Cd₂HgS₂Te (space group I4̄m2, tetragonal) / DD-r2SCANH / theoretical widest gap near the Fermi level: 1.247 eV / theoretical gap between filled and empty levels: 1.247 eV
Rb₅AgO₂Te (space group P4/mmm, tetragonal) / r2SCAN+D3(BJ)-ATM / theoretical widest gap near the Fermi level: 1.572 eV / theoretical gap between filled and empty levels: 1.572 eV
AgNi₂AsO₆ (space group R3, rhombohedral), neutral interstitial As, 40-atom cell / HSE06 (remark: doubtful: a label or description may not fit the structure that was computed) / theoretical widest gap near the Fermi level: 1.841 eV / theoretical gap between filled and empty levels: 1.841 eV
Ga₇AlP₆As₂ (space group Cmm2, orthorhombic), substitutional B on the Ga site (site 5 of 5), 14.3% B / evGW@r2SCAN / theoretical widest gap near the Fermi level: 1.667 eV / theoretical gap between filled and empty levels: 1.667 eV
In₅Ga₂P₅As₂ (space group Imm2, orthorhombic) / HSE06 / theoretical widest gap near the Fermi level: 1.107 eV / theoretical gap between filled and empty levels: 1.107 eV
InAl₂AsSb₂ (space group P1, triclinic), neutral In-site vacancy (site 1 of 2), 24-atom cell / HSE06 / theoretical widest gap near the Fermi level: 0.401 eV / theoretical gap between filled and empty levels: 0.000 eV
SrP4 (space group P-1), K substituting for Sr, 1 in 6 / HSE06 / theoretical widest gap near the Fermi level: 0.886 eV / theoretical gap between filled and empty levels: 0.000 eV
Ga5AlAs5Sb (space group Cm) / r2SCAN / theoretical widest gap near the Fermi level: 0.915 eV / theoretical gap between filled and empty levels: 0.915 eV
Ca₂RuAg₃O₆ (space group C2/m, monoclinic), substitutional Hg on the Ag site (3-fold site), 1 in 9 / r2SCAN+D3(BJ) (remark: not the ground state) / theoretical widest gap near the Fermi level: 0.259 eV / theoretical gap between filled and empty levels: 0.000 eV
KInO₂ (space group R3̄m, rhombohedral) / DD-RSH-CAM / theoretical widest gap near the Fermi level: 5.229 eV / theoretical gap between filled and empty levels: 5.229 eV
Ge₉Si (space group I4̄, tetragonal), substitutional Sn on the Si site, 1 in 4 / HSE06 / theoretical widest gap near the Fermi level: 0.788 eV / theoretical gap between filled and empty levels: 0.788 eV
WMo₃Se₄Te₄, ultrathin sheet / HSE06 / theoretical widest gap near the Fermi level: 1.795 eV / theoretical gap between filled and empty levels: 1.795 eV
AuAgS₄ (space group P2/c, monoclinic), substitutional As on the S site (site 1 of 2), 1 in 16 / HSE06 / theoretical widest gap near the Fermi level: 0.374 eV / theoretical gap between filled and empty levels: 0.000 eV
stannite Cu₂CdSiTe₄ (space group I4̄2m, tetragonal), substitutional Zn on the Cd site, 1 in 4 / TPSSh / theoretical widest gap near the Fermi level: 1.051 eV / theoretical gap between filled and empty levels: 1.051 eV
indium orthovanadate-V, substitutional Al on the vanadium site, 1 in 4 / HSE06 (remark: doubtful) / theoretical widest gap near the Fermi level: 1.739 eV
LiNbO3-type MgTiO3 (space group R3c), Pb substituting for Ti, 1 in 8 / r2SCAN / theoretical widest gap near the Fermi level: 3.112 eV / theoretical gap between filled and empty levels: 3.112 eV; vs experiment: undoped MgTiO3 (geikielite, R-3): band gap = 3.7 eV
Ga3Al3P4Sb2 (space group Cm), neutral Ga interstitial, 36-atom cell / LDA / theoretical widest gap near the Fermi level: 0.678 eV / theoretical gap between filled and empty levels: 0.000 eV
cubic CdO2 (space group Pa-3), neutral Cd vacancy, 24-atom cell / PBEsol (remark: doubtful: the moment doesn't fit the electron count, so bands are partly filled on this k-mesh) / theoretical widest gap near the Fermi level: 1.431 eV / theoretical gap between filled and empty levels: 0.000 eV
Na₂Li₂HfO₄ (space group C2/m, monoclinic) / r2SCAN / theoretical widest gap near the Fermi level: 3.910 eV / theoretical gap between filled and empty levels: 3.910 eV
BaYCuS₃ (space group Cmcm, orthorhombic) / r2SCAN / theoretical widest gap near the Fermi level: 1.412 eV / theoretical gap between filled and empty levels: 1.412 eV
strontium hafnium oxide (space group R3̄c, rhombohedral) / B3PW91 / theoretical widest gap near the Fermi level: 5.990 eV / theoretical gap between filled and empty levels: 5.990 eV; vs experiment: SrHfO3 (cubic perovskite, Pm-3m): band gap = 6.1 eV
barium metavanadate (space group C222, orthorhombic) / DD-RSH-CAM / theoretical widest gap near the Fermi level: 6.164 eV / theoretical gap between filled and empty levels: 6.164 eV
In₃Se₂S (space group P3m1, trigonal) / HSE06+D3(BJ) / theoretical widest gap near the Fermi level: 1.286 eV / theoretical gap between filled and empty levels: 1.286 eV
β-trisilicon tetranitride (space group P6₃/m, hexagonal), substitutional Nb on the Si site, 1 in 18 / PBEsol / theoretical widest gap near the Fermi level: 2.171 eV / theoretical gap between filled and empty levels: 0.374 eV; vs experiment: undoped Si3N4 (amorphous): band gap = 5.0 eV (298 K)
monoclinic CaGe₂O₅, substitutional S on the O site (site 1 of 3), 1 in 20 / HSE06 / theoretical widest gap near the Fermi level: 3.032 eV / theoretical gap between filled and empty levels: 3.032 eV
Mg₂CdHgSe₄ (space group P1, triclinic), substitutional Ga on the Hg site, 1 in 4 / LDA / theoretical widest gap near the Fermi level: 0.844 eV / theoretical gap between filled and empty levels: 0.000 eV
Zn₂Cr₃AlSe₈ (space group R3̄m, rhombohedral) / r2SCANh / theoretical widest gap near the Fermi level: 1.470 eV / theoretical gap between filled and empty levels: 1.470 eV / largest spin moment on one atom: 3.088 μB
cesium hexafluoroiodate(V) (space group R3̄, rhombohedral), substitutional Cl on the F site, 1 in 18 / HSE06 / theoretical widest gap near the Fermi level: 5.148 eV / theoretical gap between filled and empty levels: 5.148 eV
scheelite-type gadolinium orthovanadate, substitutional S on the O site, 1 in 16 / HSE06 / theoretical widest gap near the Fermi level: 2.805 eV / theoretical gap between filled and empty levels: 2.805 eV / net spin moment of the cell: 28 μB / largest spin moment on one atom: 6.847 μB
MgAg₂GaF₇ weberite, substitutional Cl on the F site (next to 1 Ga), 1 in 28 / DD-r2SCANH / theoretical widest gap near the Fermi level: 6.219 eV / theoretical gap between filled and empty levels: 6.219 eV
K₂LiGaF₆ (space group Fm3̄m, cubic), substitutional Zn on the Ga site, 1 in 4 / RS-DDH (remark: doubtful: the run may have ended in a false, metastable or unconverged electronic or spin state) / theoretical widest gap near the Fermi level: 9.058 eV / theoretical gap between filled and empty levels: 0.000 eV
zirconium disulphide (space group P6₃mc, hexagonal), substitutional Sb on the Zr site, 1 in 8 / r2SCAN+rVV10 (remark: doubtful: the moment doesn't fit the electron count, so bands are partly filled on this k-mesh) / theoretical widest gap near the Fermi level: 0.453 eV / theoretical gap between filled and empty levels: 0.000 eV; vs experiment: ZrS2 (P-3m1): band gap = 1.68 eV (n-type)